DFT results

the aqueous oxidation of the Si-H bond of Si(OSiH3)(SiH3)2-H (a cluster model of silicon's native oxide) by H2O2, 3 further explicit waters, etchant at 1 mol/L, multistep oxidation by PBE0-D3(BJ)/SMD//B3LYP-D4 (remark: this method missed its lab check) => Gibbs energy barrier at 25 °C (largest rise from the reactants or any minimum reached first) 109.5 kJ/mol, log10 of the Eyring rate per bond in s⁻¹ (25 °C, 1 mol/L of etchant) -6.4
reaction of the silicon oxynitride model cluster SiF<sub>3</sub>-OSi(NH<sub>2</sub>)<sub>3</sub> with aqueous F⁻ to break the Si–O bond, 3 further explicit waters, etchant at 1 mol/L, an alternative to the lowest path found, associative path by LC-ωPBE-D3(BJ)/SMD//B3LYP-D4 (remark: this method missed its lab check; rough, as a constrained structure stands in for a saddle) => Gibbs energy barrier at 25 °C (largest rise from the reactants or any minimum reached first) 57.4 kJ/mol
Ge–F cleavage reaction of Ge(OH)<sub>3</sub>-F with OH⁻ in water, 3 further explicit waters, etchant at 1 mol/L, associative path by PBE0-D3(BJ)/SMD//B3LYP-D4 (remark: this method missed its lab check) => Gibbs energy barrier at 25 °C (largest rise from the reactants or any minimum reached first) 26.9 kJ/mol, log10 of the Eyring rate per bond in s⁻¹ (25 °C, 1 mol/L of etchant) 8.1
the aqueous oxidation of the Si-H bond of Si(GeH3)2(SiH3)-H (a cluster model of SiGe) by HO2⁻, 3 further explicit waters, etchant at 1 mol/L, multistep oxidation by LC-ωPBE-D3(BJ)/SMD//B3LYP-D4 (remark: this method missed its lab check) => Gibbs energy barrier at 25 °C (largest rise from the reactants or any minimum reached first) 122.6 kJ/mol, log10 of the Eyring rate per bond in s⁻¹ (25 °C, 1 mol/L of etchant) -8.7
Ge–Si bond-breaking step for Ge(OSiH<sub>3</sub>)<sub>2</sub>(SiH<sub>3</sub>)-SiH<sub>3</sub> + OH⁻ in aqueous solution (cluster model of the SiGe underlying the native oxide), 3 further explicit waters, etchant at 1 mol/L, an alternative to the lowest path found, associative path by LC-ωPBE-D3(BJ)/SMD//B3LYP-D4 (remark: this method missed its lab check; ωB97M-V's barriers for Ge and SiGe are far above those from measured etch rates) => Gibbs energy barrier at 25 °C (largest rise from the reactants or any minimum reached first) 81.7 kJ/mol
aqueous-phase H<sub>2</sub>O<sub>2</sub> oxidation of the Si-H bond in Si(OH)<sub>2</sub>F-H, 3 further explicit waters, etchant at 1 mol/L, multistep oxidation by DLPNO-CCSD(T)/CBS//B3LYP-D4 plus ωB97M-V/SMD solvation (remark: this method missed its lab check) => Gibbs energy barrier at 25 °C (largest rise from the reactants or any minimum reached first) 108.6 kJ/mol, log10 of the Eyring rate per bond in s⁻¹ (25 °C, 1 mol/L of etchant) -6.2
aqueous Si-O scission with HF as the etching species (Si(OH)<sub>3</sub>-OSiF<sub>3</sub> cluster for SiO<sub>2</sub>), 3 further explicit waters, etchant at 1 mol/L, associative path by PBE0-D3(BJ)/SMD//B3LYP-D4 (remark: this method missed its lab check) => Gibbs energy barrier at 25 °C (largest rise from the reactants or any minimum reached first) 44.5 kJ/mol, log10 of the Eyring rate per bond in s⁻¹ (25 °C, 1 mol/L of etchant) 5.0
aqueous Y(OH)F(H<sub>2</sub>O)-OY(OH)<sub>2</sub>(H<sub>2</sub>O) + H<sub>2</sub>O<sub>2</sub> reaction (Y–O cleaved, etchant O–O bond preserved, Y<sub>2</sub>O<sub>3</sub> cluster model), 3 further explicit waters, etchant at 1 mol/L, a path on which the metal first binds the new group by ωB97M-V/SMD//B3LYP-D4 (remark: this method missed its lab check; the metal has fewer neighbors than in many solids, so may react far more easily than its film; the metal may hold too few waters; ωB97M-V's barriers on metals are below measured ones; forms with a further bridge, which can be much lower, were left out) => Gibbs energy barrier at 25 °C (largest rise from the reactants or any minimum reached first) 42.0 kJ/mol, log10 of the Eyring rate per bond in s⁻¹ (25 °C, 1 mol/L of etchant) 5.4
aqueous cleavage of the Ge-H bond of GeH(GeH3)2-H (a cluster model of germanium) by F⁻ with NH4⁺, 3 further explicit waters, etchant at 1 mol/L, its parts already together, direct path with no adduct by ωB97M-V/SMD//B3LYP-D4 (remark: this method missed its lab check; ωB97M-V's barriers for Ge and SiGe are far above those from measured etch rates) => Gibbs energy barrier at 25 °C (largest rise from the reactants or any minimum reached first) 149.2 kJ/mol, log10 of the Eyring rate per bond in s⁻¹ (25 °C, 1 mol/L of preassociated etchant) -13.3
Si–Si bond-breaking reaction in H2O solution between the F⁻ anion and an edge SiH(OH)-Si unit of the H-saturated Si10 cage representing a silicon (100) facet, 3 further explicit waters, etchant at 1 mol/L, associative path by LC-ωPBE-D3(BJ)/SMD//B3LYP-D4 (remark: this method missed its lab check) => Gibbs energy barrier at 25 °C (largest rise from the reactants or any minimum reached first) 68.9 kJ/mol, log10 of the Eyring rate per bond in s⁻¹ (25 °C, 1 mol/L of etchant) 0.7
the aqueous cleavage of the B-O bond of B(OH)2-OSi(OH)3 (a cluster model of borosilicate glass) by OH⁻, 3 further explicit waters, etchant at 1 mol/L, associative path by ωB97M-V/SMD//B3LYP-D4 (remark: this method missed its lab check) => Gibbs energy barrier at 25 °C (largest rise from the reactants or any minimum reached first) 44.3 kJ/mol, log10 of the Eyring rate per bond in s⁻¹ (25 °C, 1 mol/L of etchant) 5.0
the aqueous cleavage of the Si-N bond of Si(NH2)3-NH2 (a cluster model of silicon nitride) by HCl, 3 further explicit waters, etchant at 1 mol/L, its parts already together, an alternative to the lowest path found, associative path by LC-ωPBE-D3(BJ)/SMD//B3LYP-D4 (remark: this method missed its lab check; ωB97M-V's Si-N barriers are far below those from measured etch rates) => Gibbs energy barrier at 25 °C (largest rise from the reactants or any minimum reached first) 59.2 kJ/mol
aqueous-phase scission of the silicon–nitrogen bond in Si(OH)<sub>3</sub>-N(CH<sub>3</sub>)<sub>2</sub> (a molecular model for SiCN) by the HF<sub>2</sub>⁻ ion, 3 further explicit waters, etchant at 1 mol/L, associative path by ωB97M-V/SMD//B3LYP-D4 (remark: this method missed its lab check; ωB97M-V's Si-N barriers are far below those from measured etch rates) => Gibbs energy barrier at 25 °C (largest rise from the reactants or any minimum reached first) 23.2 kJ/mol, log10 of the Eyring rate per bond in s⁻¹ (25 °C, 1 mol/L of etchant) 8.7
aqueous cleavage of the Si-N bond of Si(NH2)3-NHSiH3 (a cluster model of silicon nitride) by water (helped by NH4⁺), 3 further explicit waters, etchant at 1 mol/L, associative path by ωB97M-V/C-PCM//B3LYP-D4 (remark: this method missed its lab check; probably overstates the barrier, as another protonated group would leave first; ωB97M-V's Si-N barriers are far below those from measured etch rates) => Gibbs energy barrier at 25 °C (largest rise from the reactants or any minimum reached first) 56.2 kJ/mol, log10 of the Eyring rate per bond in s⁻¹ (25 °C, 1 mol/L of etchant) 3.0
splitting of the Ge–H bond in GeH(GeH<sub>3</sub>)<sub>2</sub>–H (a cluster mimicking Ge) on reaction with H<sub>3</sub>PO<sub>4</sub> under aqueous conditions, 3 further explicit waters, etchant at 1 mol/L, direct path with no adduct by PBE0-D3(BJ)/SMD//B3LYP-D4 (remark: this method missed its lab check; ωB97M-V's barriers for Ge and SiGe are far above those from measured etch rates) => Gibbs energy barrier at 25 °C (largest rise from the reactants or any minimum reached first) 144.2 kJ/mol, log10 of the Eyring rate per bond in s⁻¹ (25 °C, 1 mol/L of etchant) -12.5
aqueous reaction of [B(OH)<sub>3</sub>-F]⁻ with H2O, aided by HF, that breaks the B–F bond, 3 further explicit waters, etchant at 1 mol/L, dissociative path by DLPNO-CCSD(T)/CBS//B3LYP-D4 plus ωB97M-V/SMD solvation (remark: this method missed its lab check) => Gibbs energy barrier at 25 °C (largest rise from the reactants or any minimum reached first) 43.2 kJ/mol, log10 of the Eyring rate per bond in s⁻¹ (25 °C, 1 mol/L of etchant) 5.2
the aqueous cleavage of the Si-H bond of Si(SiH3)(PH2)(OH)-H (a cluster model of silicon with phosphorus) by water, 3 further explicit waters, in pure water, associative path by DLPNO-CCSD(T)/CBS//B3LYP-D4 plus ωB97M-V/SMD solvation (remark: this method missed its lab check) => Gibbs energy barrier at 25 °C (largest rise from the reactants or any minimum reached first) 110.7 kJ/mol, log10 of the Eyring rate per bond in s⁻¹ (25 °C, in pure water) -6.6
the aqueous cleavage of the Si-N bond of SiF3-N(SiH3)2 (a cluster model of silicon nitride) by NH2OH (by its O), 3 further explicit waters, etchant at 1 mol/L, associative path by PBE0-D3(BJ)/SMD//B3LYP-D4 (remark: this method missed its lab check; ωB97M-V's Si-N barriers are far below those from measured etch rates) => Gibbs energy barrier at 25 °C (largest rise from the reactants or any minimum reached first) 62.0 kJ/mol, log10 of the Eyring rate per bond in s⁻¹ (25 °C, 1 mol/L of etchant) 1.9
aqueous cleavage of the Si-Si bond of Si(OSiH3)(SiH3)2-SiH3 (a cluster model of silicon under its native oxide) by HF, 3 further explicit waters, etchant at 1 mol/L, associative path by r2SCAN-D4/SMD//B3LYP-D4 (remark: this method missed its lab check) => Gibbs energy barrier at 25 °C (largest rise from the reactants or any minimum reached first) 96.5 kJ/mol, log10 of the Eyring rate per bond in s⁻¹ (25 °C, 1 mol/L of etchant) -4.1
aqueous Ge-O scission with HCl as the etching species (GeCl<sub>3</sub>-OGeH<sub>3</sub> cluster for GeO<sub>2</sub>), 3 further explicit waters, etchant at 1 mol/L, its parts already together, an alternative to the lowest path found, associative path by LC-ωPBE-D3(BJ)/SMD//B3LYP-D4 (remark: this method missed its lab check) => Gibbs energy barrier at 25 °C (largest rise from the reactants or any minimum reached first) 60.9 kJ/mol
aqueous-phase silicon–nitrogen bond hydrolysis assisted by H<sub>3</sub>PO<sub>4</sub> in silicon nitride modeled as the Si(NHSiH<sub>3</sub>)<sub>2</sub>(NH<sub>2</sub>)-NH<sub>2</sub> cluster, 3 further explicit waters, etchant at 1 mol/L, associative path by ωB97M-V/C-PCM//B3LYP-D4 (remark: this method missed its lab check; ωB97M-V's Si-N barriers are far below those from measured etch rates) => Gibbs energy barrier at 25 °C (largest rise from the reactants or any minimum reached first, even off the path) 72.4 kJ/mol, log10 of the Eyring rate per bond in s⁻¹ (25 °C, 1 mol/L of etchant) 0.1
aqueous reaction Si(NH<sub>2</sub>)<sub>3</sub>-N(SiH<sub>3</sub>)<sub>2</sub> + HF + CH3COOH (Si–N cleavage, silicon nitride cluster model), 3 further explicit waters, etchant at 1 mol/L, its parts already together, associative path by ωB97M-V/C-PCM//B3LYP-D4 (remark: this method missed its lab check; probably overstates the barrier, as another protonated group would leave first; another path, with a much lower barrier, may be taken instead; ωB97M-V's Si-N barriers are far below those from measured etch rates) => Gibbs energy barrier at 25 °C (largest rise from the reactants or any minimum reached first, even off the path) 89.3 kJ/mol, log10 of the Eyring rate per bond in s⁻¹ (25 °C, 1 mol/L of preassociated etchant) -2.9
the aqueous cleavage of the Si-N bond of Si(NHSiH3)2(NH2)-NH2 (a cluster model of silicon nitride) by HF with H3O⁺, 3 further explicit waters, etchant at 1 mol/L, its parts already together, an alternative to the lowest path found, associative path by ωB97M-V/C-PCM//B3LYP-D4 (remark: this method missed its lab check; ωB97M-V's Si-N barriers are far below those from measured etch rates) => Gibbs energy barrier at 25 °C (largest rise from the reactants or any minimum reached first) 44.5 kJ/mol
aqueous cleavage of the Si-Si bond of SiH(OSiH3)(SiH3)-SiH3 (a cluster model of silicon's native oxide) by HF, 3 further explicit waters, etchant at 1 mol/L, associative path by r2SCAN-D4/SMD//B3LYP-D4 (remark: this method missed its lab check) => Gibbs energy barrier at 25 °C (largest rise from the reactants or any minimum reached first) 84.0 kJ/mol, log10 of the Eyring rate per bond in s⁻¹ (25 °C, 1 mol/L of etchant) -1.9